chalcopyrite AgInSe2 (#122), silver self-interstitial, at the allowed chemical potentials that minimize its formation energy by r²SCAN+rVV10 with HSE06 band edges -> formation energy at the VBM for charge state +1 0.16 eV, formation energy at the VBM for charge state 0 1.08 eV
příbramite (CuSbSe2), copper-on-antimony antisite, at the allowed chemical potentials that minimize its formation energy by r²SCAN+rVV10 with HSE06 band edges (remark: further charges may be stable) -> formation energy at the VBM for charge state -1 1.25 eV, formation energy at the VBM for charge state -2 1.42 eV, formation energy at the VBM for charge state -4 3.04 eV
double perovskite Sr2YTaO6, tantalum monovacancy, at the allowed chemical potentials that minimize its formation energy by r²SCAN with HSE06 band edges -> formation energy at the VBM for charge state +2 4.11 eV, formation energy at the VBM for charge state 0 7.73 eV, formation energy at the VBM for charge state -1 9.40 eV, formation energy at the VBM for charge state -2 12.00 eV, formation energy at the VBM for charge state -3 14.02 eV, formation energy at the VBM for charge state -4 16.32 eV
enargite-type Cu3PS4, hydrogen in an interstitial position, at the allowed chemical potentials that minimize its formation energy by r²SCAN with HSE06 band edges -> formation energy at the VBM for charge state 0 2.34 eV, formation energy at the VBM for charge state -1 2.99 eV